Computed values

formula & system & functional & remark & largest free energy barrier at 80 °C measured from the reactants or any preceding minimum [kJ/mol] & log10 of the pseudo-first-order Eyring rate constant per bond in s⁻¹ at 80 °C and 1 mol/L etchant \\
\hline
breaking of the Si-Ge bond in a cluster model of SiGe, SiF$_3$-Ge(GeH$_3$)$_3$, on reaction with OH⁻ in the aqueous phase & associative pathway, 3 additional explicit waters, etchant concentration 1 mol/L & ωB97M-V/SMD//B3LYP-D4 & this method missed its lab check; the change with temperature is unreliable; rough, as its top isn't a saddle; ωB97M-V's barriers for Ge and SiGe are far above those from measured etch rates & 47.9 & 5.8 \\